First-principles data

DFT (PBEsol) gives EuAg2Si2 (space group I4/mmm) (-1.6% biaxial strain in the (110) plane) a strain perpendicular to the (110) plane of 1.582 %.
DFT (r2SCAN) predicts that GeHf2 (space group I4/mcm, tetragonal) (+0.8% biaxial strain in the (110) plane) has a strain perpendicular to the (110) plane of -0.488 %.
DFT (PBEsol) gives AlMn3Ta2 (space group P4/mmm, tetragonal) (-2.4% biaxial strain in the (110) plane) a strain perpendicular to the (110) plane of 1.963 %.
DFT (r2SCAN) predicts that As2Si2TaV (space group P4mm, tetragonal) (+1.2% biaxial strain in the (110) plane) has a strain perpendicular to the (110) plane of -0.422 %.
hybrid DFT (HSE06) predicts that InGa6P7 (space group I-4m2) (+1% biaxial strain in the (110) plane) has a strain perpendicular to the (110) plane of -0.885 %.
DFT (r2SCAN) predicts that Al4Ge2NiY2 (space group I4/mmm, tetragonal) (-2.4% biaxial strain in the (110) plane) has a strain perpendicular to the (110) plane of 1.157 %.
DFT (r2SCAN) predicts that HfPd (space group P4/nmm, tetragonal) (-1.5% biaxial strain in the (110) plane) has a strain perpendicular to the (110) plane of 1.106 %.
hybrid DFT (HSE06) gives In5P2As3 (space group I-4m2) (-0.8% biaxial strain in the (110) plane) a strain perpendicular to the (110) plane of 0.715 %.
DFT (r2SCAN) predicts that HfMg3Zr2 (space group I4/mmm, tetragonal) (-2% biaxial strain in the (110) plane) has a strain perpendicular to the (110) plane of 3.222 %.
DFT (r2SCAN) gives GePb7Sn8 (space group P-4, tetragonal) (-2.4% biaxial strain in the (110) plane) a strain perpendicular to the (110) plane of 2.006 %.
DFT (PBEsol) gives Co3Ni2 (space group P4/mmm, tetragonal) (+2.25% biaxial strain in the (110) plane) a strain perpendicular to the (110) plane of -2.714 %.
DFT (r2SCAN) gives Nb3Si2 (space group P4/mbm, tetragonal) (-1% biaxial strain in the (110) plane) a strain perpendicular to the (110) plane of 0.683 %.
DFT (r2SCAN) gives δ′-dititanium nitride (+2.25% biaxial strain in the (110) plane) a strain perpendicular to the (110) plane of -1.767 %.
DFT (r2SCAN) predicts that NiTi2Zn5 (space group I4/mmm, tetragonal) (+1% biaxial strain in the (110) plane) has a strain perpendicular to the (110) plane of -1.319 %.
DFT (r2SCAN) gives GaPtTi4 (space group I422, tetragonal) (+0.8% biaxial strain in the (110) plane) a strain perpendicular to the (110) plane of -1.224 %.
hybrid DFT (HSE06) predicts that chalcopyrite copper gallium diselenide (+0.8% biaxial strain in the (110) plane) has a strain perpendicular to the (110) plane of -0.470 %.
DFT (r2SCAN) predicts that Cu2NiTaTi (space group P4/nmm, tetragonal) (-2.4% biaxial strain in the (110) plane) has a strain perpendicular to the (110) plane of 2.282 %.
DFT (r2SCAN) gives MoNi9As2 (space group P4/mmm) (+1.2% biaxial strain in the (110) plane) a strain perpendicular to the (110) plane of -1.064 %.
DFT (r2SCAN) predicts that CrFePt6 (space group P4/mmm, tetragonal) (-0.8% biaxial strain in the (110) plane) has a strain perpendicular to the (110) plane of 0.941 %.
DFT (r2SCAN) gives Fe3Co3Ni (space group I4mm) (-1.2% biaxial strain in the (110) plane) a strain perpendicular to the (110) plane of 2.006 %.
hybrid DFT (HSE06) gives BaCu2O2 (space group I41/amd) (+1.5% biaxial strain in the (110) plane) a strain perpendicular to the (110) plane of -1.992 %.
hybrid DFT (HSE06) predicts that Br5Cs2HfI (space group I4mm, tetragonal) (-1% biaxial strain in the (110) plane) has a strain perpendicular to the (110) plane of 0.866 %.